Simulation summary

According to r2SCAN on HSE06 geometries, a complex of a Ge atom occupying a Zr lattice site and a C atom occupying an O lattice site in monoclinic ZrO2 in P2_1/c (charge -1, spin 1/2, on the O site with 4 Zr at a mean 2.21 Å, about C1 symmetry, nucleus: Zr with 6 O at 2.07 to 2.29 Å and 1 C at 2.50 Å, 2.5 Å from the atom with the most spin) (remark: this charge is never the stable one; the isotropic part is numerically unsure by about 3 MHz; the isotropic part lacks core polarization; in a test radical the isotropic part was over 25% off the all-electron value) has a ⁹¹Zr isotropic hyperfine coupling constant of -5.32 MHz.

According to r2SCAN on HSE06 geometries, Y on Zr's site next to interstitial H in HfZrO4 in Pc (polar orthorhombic phase, Hf and Zr in alternate (001) planes, charge -1, spin 1/2, about C1 symmetry, nucleus: Zr with 7 O at 2.04 to 2.31 Å, 3.55 Å from the atom with the most spin) (remark: hardly checked against measurements for such a metal; this charge is never the stable one; much of the isotropic part may be the PAW potential's error; the isotropic part is numerically unsure by about 3 MHz; the orbital term is left out, and may be large; the isotropic part lacks core polarization; in a test radical the isotropic part was over 25% off the all-electron value) has a ⁹¹Zr isotropic hyperfine coupling constant of -8.66 MHz.